Zr(CH3C(CH2)CH3)F3 adsorbed on Al-terminated D023-ZrAl3(110)
functional: rev-vdW-DF2
longest Zr-F bond length within the adsorbate: 2.16 Å